Computed values

compound  method  barrier height for holes going from the film to the substrate [eV]  barrier height for electrons going from the substrate to the film [eV]
CaO(100)/La2SiO5(100)  r²SCAN+rVV10 with HSE06 band edges  0.606  -0.324